Calculated properties

crystal; space group; theory; largest spin moment on one atom [μB]
NaLa2FeO6; R-3, no. 148; vdW-DF-cx; 2.299